Computed values

## Ni3BiS in Pmma
r2SCAN+rVV10 results
D_calc: 9.44 g/cm3
cohesive energy: 4.19 eV atom⁻¹
DOS(E_F): 0.503 per eV per atom

## yttrium chromium sulfide Y2Cr2S5 in Pbca, #61
r2SCAN+rVV10 results
maximum magnetic moment on an individual atom: 3.39 μB
E(lowest non-FM order) − E(FM): -23.6 meV per magnetic atom

## gadolinium hafnium oxide Gd2HfO5 in Cmcm, #63
r2SCAN results
spin-spiral stabilization energy relative to the most stable collinear configuration: 0.0 meV per magnetic atom
departure from collinearity between the closest mutually rotated neighbouring moments in the spiral: 0.00 °
turn angle per unit length of the magnetic spiral: 0 ° per nm

## yttrium nickel aluminum oxide YNi3Al4O12 in Im-3, #204
r2SCAN results
compression modulus: 237 GPa

## Ta2RhZn intermetallic in C2/m, #12
r2SCAN results
E_f: -0.29 eV atom⁻¹

## Mn3Sn intermetallic in Pm-3m, #221, (110) surface plane
r2SCAN results
E_surf: 1.22 J/m^2

## palladium scandium telluride PdScTe3 in C2/m, #12
r2SCAN+rVV10 results
E_f: -0.83 eV atom⁻¹

## FePt2Cu intermetallic in I4/mmm, #139, (114) surface plane
r2SCAN results
E_surf: 2.16 J/m^2

## molybdenum mononitride (MoN) in P63/mmc, #194
r2SCAN results
D_calc: 9.14 g/cm3
cohesive energy: 5.50 eV atom⁻¹
DOS(E_F): 0.448 per eV per atom
measured: MoN (hexagonal): density 9.2 g/cm³ (298 K)

## HfPd6Ga intermetallic in P4/mmm, #123, (101) surface plane
r2SCAN results
electron work function: 4.58 eV

## Hf2WMo2Tc2Zn in P4/mmm
a learned potential, on a structure that the potential relaxed and DFT didn't results
volume of the MLFF-optimized structure without DFT optimization: 16.38 Å³/atom
energy of formation ΔE_f from a machine-learned interatomic potential at the geometry optimized with that potential rather than DFT: -0.161 eV atom⁻¹
MLIP energy above competing phases (MLIP-relaxed structure, no DFT relaxation): 100 meV/atom

## Sc2SnGe in C2/m
r2SCAN results
E_f: -0.76 eV atom⁻¹

## aluminum rhodium oxide AlRh3O6 in R3, #146
the RPA on formation and cohesion (on r2SCAN's orbitals) results
RPA energy of formation ΔE_f: -1.42 eV atom⁻¹
RPA cohesive energy: 4.91 eV atom⁻¹

## Co2RhPd2 intermetallic in I4/mmm, #139
r2SCAN results
volume per atom: 13.4 Å³/atom

## Cd4AlPTe4 in P21, #4
r2SCAN+rVV10 results
D_calc: 5.44 g/cm3
E_hull (compound itself excluded from the hull): 60 meV/atom
cohesive energy: 2.76 eV atom⁻¹

## sodium hexafluoroniobate (NaNbF6) in Fm-3m, #225, (210) surface plane
r2SCAN results
E_surf: 0.18 J/m^2

## manganese tellurite (MnTeO3) in Pnma, #62
r2SCAN+U results
compression modulus: 86 GPa

## lithium fluoride (LiF) in P42/mnm, #136
r2SCAN results
total magnetic moment per atom: 0.00 μ_B/atom

## LiB2C5N in Pnma, #62
a learned potential, on a structure that the potential relaxed and DFT didn't results
volume of the MLFF-optimized structure without DFT optimization: 8.56 Å³/atom
energy of formation ΔE_f from a machine-learned interatomic potential at the geometry optimized with that potential rather than DFT: -0.361 eV atom⁻¹
MLIP energy above competing phases (MLIP-relaxed structure, no DFT relaxation): 91 meV/atom

## Sr3BiMn2Ti2O12 in Cc, #9
r2SCAN results
D_calc: 6.15 g/cm3
E_hull (compound itself excluded from the hull): 21 meV/atom
cohesive energy: 5.67 eV atom⁻¹
DOS(E_F): 0.04 per eV per atom

## BaFe2TiO6 in Cm
r2SCAN+U results
volume per atom: 11.9 Å³/atom

## AgCuTh2N2Te2 in P-4m2, #115
r2SCAN results
E_f: -1.30 eV atom⁻¹

## indium gallium selenide InGaSe in P21/m, #11
r2SCAN+rVV10 results
E_f: -0.43 eV atom⁻¹

## lanthanum scandium aluminum oxide La2ScAlO6 in P21/c, #14
HSE06 results
calculated smallest direct band-gap energy E_g,dir: 5.93 eV

## scheelite-type strontium molybdate
r2SCAN results
calculated band gap: 4.16 eV

## rhodium ruthenium telluride Rh2RuTe6 in Pnma, #62
r2SCAN+rVV10 results
calculated band gap: 0.00 eV

## silver platinum gold oxide AgPtAuO2 in P2/m, #10
r2SCAN results
remark: the magnetic order is undecided
total magnetic moment per atom: 0.03 μ_B/atom

## KNa2MnGa2O6(OH)4 in P1
HSE06 results
calculated band gap: 2.23 eV

## nickel aluminum arsenide Ni4AlAs3 in P-6m2, #187
r2SCAN+DMFT at 600 K with a fixed double counting, paramagnetic results
E_g (DMFT, paramagnetic): 0.0 eV
mass enhancement m*/m from DFT+DMFT: 1.21
DMFT Sommerfeld coefficient per mole of formula units: 10.9 mJ/(mol K²)
largest DMFT instantaneous local moment m_inst along the spin quantisation axis: 1.02 μB
largest long-time local moment (z component, paramagnetic DMFT): 0.06 μB

## barium lanthanum antimonide Ba3La2Sb4 in P21/c, #14
r2SCAN+rVV10 results
E_f: -1.40 eV atom⁻¹

## LaNbO3 in Pnma, double counting: following, bands: r2scan, kelvin: 600
r2SCAN+DMFT at 600 K, paramagnetic results
E_g (DMFT, paramagnetic): 0.0 eV
largest long-time local moment (z component, paramagnetic DMFT): 0.60 μB
largest DMFT instantaneous local moment m_inst along the spin quantisation axis: 1.63 μB

## Ag2AlBO4 in P42/nnm, #134
r2SCAN results
E_f: -1.79 eV atom⁻¹